{"formula": "tetragonal vanadium molybdenum nitride VMoN2", "sg": "No. 123", "case": "P = 3 GPa", "xc": "DFT-LDA", "calculated band gap [eV]": 0.00}